FeIr2 (space group P-3m1), spins parallel; r²SCAN; net magnetization: 1.00 μB per atom
VCo6Ge (space group No. 123), -1.5% (001) biaxial strain; optB88-vdW; net magnetization: 0.51 μB per atom
PtNi6Au (space group No. 123), ε_biax = -2.25% in the (001) plane, all other strains zero; PBEsol; net magnetization: 0.47 μB per atom
O (space group No. 136), P = 4 GPa; TPSS; net magnetization: 1.00 μB per atom